With PBE0-D3(BJ)//ωB97X-D3(BJ), we obtain for the gas-phase abstraction Si(OCH3)4 + H → Si(OCH2)(OCH3)3 + H2 (remark: the same calculation in ωB97M-V missed its lab check on activation energies) a H(TS) − H(separated reactants) at 298 K on the doublet (S = 1/2) surface of 13.3 kJ/mol.
With HSE06, we obtain for N on O's site in monoclinic ZrO2 in P21/c (in its lowest form at each charge) (remark: not checked against measurements) a V$_{rel}$ (q = -1, E$_F$ = VBM) of 2.0 Å^3, a charge-state -1 relaxation volume, Fermi level pinned to the conduction band edge of 2.5 Å^3, a dΔE_f/dε for (001) in-plane biaxial strain (positive in tension), q = -1, ε$_F$ = 0 at the VBM of -73 meV/% and a linear coefficient of E$_f$(ε) for uniaxial stress in the [100] direction, ε > 0 in tension, charge state -1, ε$_F$ at the VBM of -51 meV/%.
With ωB97M-V/SMD//B3LYP-D4, we obtain for the aqueous cleavage of the Si-Si bond of SiH2(OH)-SiH2BH3⁻ (a cluster model of boron-doped silicon) by HF2⁻ (3 further explicit waters, etchant at 1 mol/L, associative path) (remark: this method missed its lab check; the change with temperature is unreliable; continuum solvation is poor at so high a charge) a ΔG‡(80 °C, largest rise from reactants or any earlier minimum) of 144.4 kJ/mol and a log10(k$_{Eyring}$/s⁻¹) per bond at 80 °C with 1 mol/L etchant of -8.5.
With scalar-relativistic r2SCAN, we obtain for an isolated pair of neutral Be and Ru atoms (lowest electronic state found, spin-unrestricted) a number of excess majority-spin electrons at a distance of 0.9 Å of 0.00, a number of excess majority-spin electrons at a distance of 1 Å of 0.00, a number of excess majority-spin electrons at a distance of 1.1 Å of 2, a number of excess majority-spin electrons at a distance of 1.2 Å of 2, a number of excess majority-spin electrons at a distance of 1.3 Å of 2 and a number of excess majority-spin electrons at a distance of 1.4 Å of 2.
With r2SCAN + spin-orbit coupling + Boltzmann transport with a constant relaxation time, we obtain for Cd1 Li2 Pb1 in F$\bar{4}$3m, No. 216 (after r2SCAN structural relaxation) (remark: the same calculation in r2SCAN missed its lab check on Hall coefficients for a constant mean free path; the lattice has imaginary phonons at 295 K in one or more functionals) a normal Hall coefficient at 295 K (low field, negative for n-type conduction) of -45.7 ×10⁻¹⁰ m³/C.
With r2SCAN on PBEsol geometries, we obtain for a random distribution of Ti on the Si sublattice of TiSi$_2$ (titanium disilicide) in Fddd, No. 70 (18% of Si sites, equivalent to 11.9 per 100 total lattice sites) (remark: a cell changed shape, which a film might not allow) an approximate Ti share of the projected DOS at the Fermi level of 91 % and an approximate Si share of the projected DOS at the Fermi level of 9 %.
Calculations on N-doped Σ13 (431)[$\bar{1}$11] symmetric tilt grain boundary in fcc Cu (Γ = 1/0.98 atoms/nm²) with RPBE (remark: the same calculation in r2SCAN missed its lab check) yield a min E$_{seg}$ vs. interstitial solute in bulk Cu (E$_{seg}$ < 0: segregation favored) of -0.55 eV.
With LC-ωPBE-D3(BJ)/SMD//B3LYP-D4, we obtain for aqueous Si–N bond cleavage in Si(NH$_2$)$_2$(OH)-NHSiH$_3$ (Si3N4 cluster model) by H2O with the assistance of NH$_3$ (3 additional explicit water molecules, 1 M etchant, associative mechanism) (remark: this method missed its lab check; in ωB97M-V/SMD it lies below a neighboring minimum, so is no barrier from that side) a relative Gibbs energy of TS2 (hydrogen transfer, 25 °C, separated reactants as zero) of 44.3 kJ/mol and a ΔG$_{TS4}$ relative to the sum of the isolated reactants (H transfer, T = 25 °C) of 29.6 kJ/mol.